First-principles data

r2SCAN+rVV10 predicts that an O vacancy near the SiO₂/4H-SiC interface on the polar basal-plane faces (3.1 Å into the amorphous SiO2 from interface 1, the Si face, (0001), of 4H-SiC against SiO2, total charge 0, reaction: Si-Si + a free H atom → Si• + H-Si, or a bridge of H) (remark: one path at one site in one model; the reactants have a lower arrangement; not checked against measurements) has an E_initial (ref. neutral site + isolated H atom) of 0.12 eV.
RPBE predicts that a normal Si-O bond in the near-interface region of SiO₂ on GaN(11̄00) (1.3 Å into the amorphous SiO2 from interface 1, total charge 0, reaction: among the atoms of Si-O + a free H atom, a step that forms O-H) (remark: one path at one site in one model; not checked against measurements) has an E_initial (ref. neutral site + isolated H atom) of 0.30 eV.